Computed values

PBEsol ΔSCF on HSE06 geometries run on SiO2 on polar GaN surfaces, Ga atom (bonded to 1 H at 1.54 Å and 3 O at 1.87 to 1.92 Å; bonded to the added H; 2.2 Å into the amorphous SiO2 from the interface at the N face (000-1) of GaN) at interstitial H (charge -1; 3.7 Å into the amorphous SiO2 from the interface at the N face (000-1) of GaN) in a stack (remark: atoms' shifts narrowly missed their lab check; one small model of the interface; includes this model's interface dipole) finished: final-state (screening) part of the Ga 2p shift (relative to the mean line inside the GaN without the defect) = 0.98 eV